| crystal | system | method | remark | infrared intensity (per cell, field normal to the surface) [km/mol] |
|---|---|---|---|---|
| 4H-SiC(0001), with one H on each top Si atom | band of the symmetric N-C stretch of CH3 bonded to N (mixed with the rock of CH3 bonded to N; 3 modes per cell) at the reacting site after the step Si-H* + Hf(NMe2)4 → Si-Hf(NMe2)3* + HNMe2, 1.0 nm² cell | GGA-PBEsol | not checked against measurements; the product may have lower forms | 12 |